* Cu3Mn3Se8 in No. 166: r²SCAN formation energy -0.5 eV per atom
* ordered K1.5Na0.5ThO3 in No. 15: r²SCAN mean Bader basin volume (K) 19.7 Å³, mean Bader basin volume (Na) 9.4 Å³, mean Bader basin volume (Th) 18.7 Å³, mean Bader basin volume (O) 17.9 Å³
* CuInCr4Se8 in F-43m: HSE theoretical least direct gap 0.72 eV
* Ba4Si3Br2 in No. 14: r²SCAN r2SCAN gap without the coupling 0.45 eV
* SmRu2Si2 in No. 139: r²SCAN absorption of a small sphere in water (400 to 700 nm) 18 μm²/μm³, absorption of a small sphere in water (700 to 1350 nm) 8.4 μm²/μm³
* LiAgRuCl6 in P-31c: r2SCAN shifted to the HSE06 gap theoretical onset above band gap 0.09 eV, onset of direct absorption at 10 per μm 1.46 eV, direct absorption at 589 nm 8.4 per μm, efficiency of an ideal solar cell 0.5 μm thick by direct absorption 30.2 %
* SmH2I in No. 166: r2SCAN+rVV10 electron mass (in the ab plane) 0.86 m_e, electron mass (along c) 1.6 m_e
* Ti2CoPt9 in No. 123: r2SCAN+SOC orbital moments (spins along c, Ti) 0.003 μB, orbital moments (spins along c, Co) 0.054 μB, orbital moments (spins along b, Ti) 0.003 μB, orbital moments (spins along b, Co) 0.078 μB
* La2RhIr3Si4 in P-4m2: r²SCAN formation energy -1.1 eV per atom
* Ag5AuZn2 in No. 55: r²SCAN states at the Fermi level 0.24 per eV per atom
* Ba2MgHfS5 in No. 36: r2SCAN+rVV10 gap slope with pressure -75.3 meV/GPa, theoretical gap slope with log volume 3.56 eV, theoretical least direct gap slope with log volume 3.14 eV, hydrostatic bulk modulus 47.2 GPa
* RaLa2ZnO5 in I4/mcm: r²SCAN volume 16 Å³ per atom